DFT results

Task: estimate the r2SCAN + T-matrix and Boltzmann transport result for interstitial Ti in BN (space group F-43m) (neutral, 1e20 defects/cm³) (remark: this method missed its lab check).
Answer: average defect scattering rate of 3 THz phonons from the force-constant difference alone 0.42 ns⁻¹, average defect scattering rate of 4 THz phonons from the force-constant difference alone 1.4 ns⁻¹, average defect scattering rate of 6 THz phonons from the force-constant difference alone 8.4 ns⁻¹, average defect scattering rate of 8 THz phonons from the force-constant difference alone 33 ns⁻¹, average defect scattering rate of 12 THz phonons from the force-constant difference alone 210 ns⁻¹ and average defect scattering rate of 16 THz phonons from the force-constant difference alone 240 ns⁻¹

Q: What does PBEsol (partly with r2SCAN force constants) + T-matrix and Boltzmann transport give for the point defect K_Si in 4H-SiC (4H polytype, quasi-cubic (k) Si site, charge +1, 2 unpaired electrons, no free-carrier scattering, 1e20 defects/cm³) (remark: the same calculation in r2SCAN missed its lab check on dopants that give free carriers; the defect's scattering is probably a little low; leaves out scattering by the defect's spin or reorientation; from a small supercell, whose images affect the defect strongly)?
A: The average defect scattering rate of 2 THz phonons from the force-constant difference alone is 3.4 ns⁻¹, the average defect scattering rate of 3 THz phonons from the force-constant difference alone is 61 ns⁻¹, the average defect scattering rate of 4 THz phonons from the force-constant difference alone is 180 ns⁻¹, the average defect scattering rate of 6 THz phonons from the force-constant difference alone is 160 ns⁻¹, the average defect scattering rate of 8 THz phonons from the force-constant difference alone is 160 ns⁻¹ and the average defect scattering rate of 12 THz phonons from the force-constant difference alone is 110 ns⁻¹.

Task: estimate the HSE06 (partly with r2SCAN force constants) + T-matrix and Boltzmann transport result for interstitial Cu in MgO (space group Fm-3m) (charge +2, 1 unpaired electron, no free-carrier scattering, 1e20 defects/cm³) (remark: the same calculation in r2SCAN missed its lab check on dopants that give free carriers; the defect's scattering is probably a little low; leaves out scattering by the defect's spin or reorientation; rough, as an atom is too loosely held to be harmonic).
Answer: average defect scattering rate of 2 THz phonons from the force-constant difference alone 480 ns⁻¹, average defect scattering rate of 3 THz phonons from the force-constant difference alone 460 ns⁻¹, average defect scattering rate of 4 THz phonons from the force-constant difference alone 300 ns⁻¹, average defect scattering rate of 6 THz phonons from the force-constant difference alone 270 ns⁻¹, average defect scattering rate of 8 THz phonons from the force-constant difference alone 230 ns⁻¹ and average defect scattering rate of 12 THz phonons from the force-constant difference alone 290 ns⁻¹

Q: What does r2SCAN + T-matrix and Boltzmann transport give for the point defect Na_In in ZnInGaO4 (space group No. 160) (ordered model, charge -2, no free-carrier scattering, 1e20 defects/cm³) (remark: this method missed its lab check on dopants that give free carriers; the defect's scattering is probably a little low; the change in the bonds probably reaches beyond the atoms calculated; the real, disordered material conducts heat much less well)?
A: The average defect scattering rate of 2 THz phonons from the force-constant difference alone is 56 ns⁻¹.

Q: What does HSE06 (partly with r2SCAN force constants) + T-matrix and Boltzmann transport give for the point defect Zn_In in cubic In2O3 (C2-symmetric In site, charge +3, 2 unpaired electrons, no free-carrier scattering, 1e20 defects/cm³) (remark: the same calculation in r2SCAN missed its lab check on dopants that give free carriers; the defect's scattering is probably a little low; leaves out scattering by the defect's spin or reorientation; rough, as an atom is too loosely held to be harmonic)?
A: The average defect scattering rate of 0.5 THz phonons from the force-constant difference alone is 0.32 ns⁻¹, the average defect scattering rate of 1 THz phonons from the force-constant difference alone is 8.5 ns⁻¹, the average defect scattering rate of 1.5 THz phonons from the force-constant difference alone is 120 ns⁻¹, the average defect scattering rate of 2 THz phonons from the force-constant difference alone is 60 ns⁻¹, the average defect scattering rate of 3 THz phonons from the force-constant difference alone is 130 ns⁻¹ and the average defect scattering rate of 4 THz phonons from the force-constant difference alone is 130 ns⁻¹.

Q: What does HSE06 (partly with r2SCAN force constants) + T-matrix and Boltzmann transport give for the point defect Mg_i in rutile GeO2 (space group No. 136) (charge +2, no free-carrier scattering, 1e20 defects/cm³) (remark: the same calculation in r2SCAN missed its lab check on dopants that give free carriers; the defect's scattering is probably a little low)?
A: The average defect scattering rate of 1.5 THz phonons from the force-constant difference alone is 3.8 ns⁻¹, the average defect scattering rate of 2 THz phonons from the force-constant difference alone is 14 ns⁻¹, the average defect scattering rate of 3 THz phonons from the force-constant difference alone is 92 ns⁻¹, the average defect scattering rate of 4 THz phonons from the force-constant difference alone is 230 ns⁻¹, the average defect scattering rate of 6 THz phonons from the force-constant difference alone is 140 ns⁻¹ and the average defect scattering rate of 8 THz phonons from the force-constant difference alone is 130 ns⁻¹.

Q: What does PBEsol (partly with r2SCAN force constants) + T-matrix and Boltzmann transport give for the point defect Cd_Ga in monoclinic Ga2O3 (octahedral Ga site, charge -1, no free-carrier scattering, 1e20 defects/cm³) (remark: the same calculation in r2SCAN missed its lab check on dopants that give free carriers; the defect's scattering is probably a little low)?
A: The average defect scattering rate of 1.5 THz phonons from the force-constant difference alone is 1.4 ns⁻¹, the average defect scattering rate of 2 THz phonons from the force-constant difference alone is 6.8 ns⁻¹, the average defect scattering rate of 3 THz phonons from the force-constant difference alone is 64 ns⁻¹, the average defect scattering rate of 4 THz phonons from the force-constant difference alone is 56 ns⁻¹ and the average defect scattering rate of 6 THz phonons from the force-constant difference alone is 49 ns⁻¹.

Task: estimate the r2SCAN + T-matrix and Boltzmann transport result for the point defect Mg_i in B3 AlP (charge +2, no free-carrier scattering, 1e20 defects/cm³) (remark: this method missed its lab check on dopants that give free carriers; the defect's scattering is probably a little low).
Answer: average defect scattering rate of 1 THz phonons from the force-constant difference alone 0.037 ns⁻¹, average defect scattering rate of 1.5 THz phonons from the force-constant difference alone 0.24 ns⁻¹, average defect scattering rate of 2 THz phonons from the force-constant difference alone 0.93 ns⁻¹, average defect scattering rate of 3 THz phonons from the force-constant difference alone 8.5 ns⁻¹, average defect scattering rate of 4 THz phonons from the force-constant difference alone 58 ns⁻¹ and average defect scattering rate of 6 THz phonons from the force-constant difference alone 140 ns⁻¹

Task: estimate the HSE06 (partly with r2SCAN force constants) + T-matrix and Boltzmann transport result for the point defect Cl_i in cubic BAs (space group No. 216) (charge +1, no free-carrier scattering, 1e20 defects/cm³) (remark: the same calculation in r2SCAN missed its lab check on dopants that give free carriers; from a small supercell, whose images affect the defect strongly; rough, as an atom is too loosely held to be harmonic).
Answer: average defect scattering rate of 1.5 THz phonons from the force-constant difference alone 0.26 ns⁻¹, average defect scattering rate of 2 THz phonons from the force-constant difference alone 1.3 ns⁻¹, average defect scattering rate of 3 THz phonons from the force-constant difference alone 77 ns⁻¹, average defect scattering rate of 4 THz phonons from the force-constant difference alone 43 ns⁻¹, average defect scattering rate of 6 THz phonons from the force-constant difference alone 61 ns⁻¹ and average defect scattering rate of 8 THz phonons from the force-constant difference alone 72 ns⁻¹